{"formula": "O diffusion along the Σ9 (221)[1-10] symmetric tilt grain boundary in fcc Cu", "xc": "PBEsol", "remark": "the same calculation in r2SCAN missed its lab check", "activation energy including any defect formation (along [1-10]) [eV]": 0.13, "activation energy including any defect formation (along [11-4]) [eV]": 1.09, "activation energy in the easiest direction minus the bulk's [eV]": -0.45, "activation energy in the easiest direction minus the bulk's, plus the segregation energy [eV]": -1.43}
{"formula": "extra Ca atom in PSG with P:Si = 1:8", "case": "+2 charge state, Fermi level at the middle of the gap, averaged over supercells using the most stable site in each", "xc": "PBEsol on r²SCAN geometries", "remark": "not checked against measurements; the glass is a bond-switching model", "solution energy (against bulk Ca) [eV]": -2.28, "solution energy (against a free Ca atom) [eV]": -4.39}
{"formula": "reaction Hf(CH2)(CH3)Cp2* → Hf(CH3)Cp2* + CH2* on Hf/N-terminated HfN(100)", "xc": "harmonic transition-state theory on RPBE//rev-vdW-DF2", "log10 of the forward rate constant in s⁻¹ (200 °C)": -6.4, "log10 of the forward rate constant in s⁻¹ (300 °C)": -3.3, "log10 of the forward rate constant in s⁻¹ (400 °C)": -1.1, "log10 of the backward rate constant in s⁻¹ (300 °C, per site at unit coverages)": 8.9}
{"formula": "Pca2_1 HfO2(001) ferroelectric capacitor with Si-terminated WSi2(001) electrodes under short-circuit boundary conditions", "case": "8 cation planes thick, tetragonal WSi2 strained to fit the film, abrupt single-domain model, polarization counted from cubic fluorite", "xc": "PBEsol with a finer k-mesh on r²SCAN+rVV10 geometries", "remark": "the same calculation in r2SCAN+rVV10 missed its lab check; includes any change in the interface's bonding", "change in the electron barrier on polarization switching (pointing away from the electrode minus toward it) [eV]": -0.93}
{"formula": "Ni(CO)4* → Ni(CO)3* + CO* step on a mixed Al/Ni-terminated NiAl(110) slab carrying 4.3 co-adsorbed CO per nm² beforehand", "case": "surface cell area 0.94 nm²", "xc": "RPBE//rev-vdW-DF2", "remark": "the clean surface was searched harder than the layer; the clean surface's value is doubtful", "energy of the transition state less that on the clean surface, both relative to the gas [eV]": 0.81}
{"formula": "MgO", "sg": "Fm-3m", "case": "Pt on Mg's site, net spin 0 μB at charge +2 and 1 μB at charge +1", "xc": "DD-r²SCAN", "remark": "such values missed their lab check", "vertical emission energy if radiative (electron capture at charge +2) [eV]": 3.07, "vertical photoionization energy (electron release from charge +1) [eV]": 6.86, "vertical emission energy if radiative (hole capture at charge +1) [eV]": 1.76, "vertical photoionization energy (hole release from charge +2) [eV]": 5.55}
{"formula": "strontium-doped Hf0.5Zr0.5O2 in the polar Pca2_1 phase, Sr on 3.12% of cation sites with compensating V_O on 1.56% of O sites", "case": "(001) film, -3% biaxial strain, Zr16Hf15SrO63 SQS cell, homogeneous polarization switching via Pbcm with O crossing the cation planes", "xc": "r2SCAN", "remark": "not checked against measurements", "switching barrier [meV per formula unit]": 119.1, "energy of the reversed state relative to the start, with the dopants left in place [meV per formula unit]": 0.7, "spontaneous polarization (half the charge switched along c) [μC/cm²]": 63.8}
{"formula": "the second transition state in the aqueous cleavage of the Sc-N bond of ScCl2(H2O)-NHSc(OH)2(H2O) (a cluster model of ScN) by F⁻", "case": "3 further explicit waters, etchant at 1 mol/L, a path on which the metal first binds the new group; at this point: Sc-N breaks and H transfer", "xc": "ωB97M-V/SMD//B3LYP-D4", "Sc-N Wiberg bond order (bond to the leaving group)": 0.18, "intrinsic atomic orbital charge on the central Sc [e]": 1.20, "intrinsic atomic orbital charge on the leaving N [e]": -0.95}
{"formula": "amorphous mixed oxide of indium, gallium and zinc in the atomic proportions 1:4:1", "case": "O atom (bonded to 2 In and 2 Zn; 3.40 Å from the defect) at interstitial H (charge -1; as H on metal; nearest metals In at 1.8 Å, Ga at 2.2 Å, Ga at 2.5 Å, Ga at 2.7 Å and In at 2.8 Å)", "xc": "r2SCAN", "remark": "not checked against measurements; a learned potential made the glass; usually not the lowest form at this charge; includes a lasting rearrangement of the glass; without the cell's charged background, about 0.2 eV higher per unit of positive charge; with the core hole its sign may differ", "initial-state O 1s binding-energy shift (relative to its element's mean in the defect-free film) [eV]": -0.15, "initial-state O 1s binding-energy shift (relative to the same atom without the defect) [eV]": -0.34}
{"formula": "amorphous gallium zinc oxide with an atomic Ga:Zn ratio of 1:2", "case": "O atom (bonded to 3 Ga; 2.77 Å from the defect) at an O vacancy holding one H (charge +1; as H on metal; the missing O was bonded to 1 Ga and 3 Zn; nearest metals Ga at 1.8 Å, Zn at 2.3 Å, Zn at 2.4 Å, Zn at 2.5 Å and Zn at 3.6 Å)", "xc": "r2SCAN", "remark": "not checked against measurements; a learned potential made the glass; without the cell's charged background, about 0.2 eV higher per unit of positive charge; with the core hole its sign may differ", "initial-state O 1s binding-energy shift (relative to its element's mean in the defect-free film) [eV]": 0.78, "initial-state O 1s binding-energy shift (relative to the same atom without the defect) [eV]": -0.09}
{"formula": "Si on Ga's site with added H near the interface of Al2O3 on cation-terminated In0.5Ga0.5As(001)", "case": "3.7 Å into the In0.5Ga0.5As from interface 1, its upper cation-terminated (001) face against Al2O3", "xc": "TASK", "remark": "one site in one model; the passivant doesn't stay bonded at the defect; includes a wider rearrangement of the stack; the same calculation in HSE06 missed its lab check", "transition level above valence band of In0.5Ga0.5As (+2/0) [eV]": 0.22}
{"formula": "amorphous indium zinc oxide with an atomic In:Zn ratio of 1:5", "case": "Zn atom (bonded to 4 O; 3.43 Å from the defect) at an O vacancy holding two H (charge +2; as one H on metal and a hydroxyl; the missing O was bonded to 4 Zn; nearest metals Zn at 1.7 Å, Zn at 2.0 Å, Zn at 2.2 Å, Zn at 2.6 Å and In at 3.1 Å)", "xc": "r2SCAN", "remark": "not checked against measurements; a learned potential made the glass; includes a lasting rearrangement of the glass; without the cell's charged background, about 0.2 eV higher per unit of positive charge; with the core hole its sign may differ", "initial-state Zn 1s binding-energy shift (relative to its element's mean in the defect-free film) [eV]": 0.18, "initial-state Zn 1s binding-energy shift (relative to the same atom without the defect) [eV]": -0.15}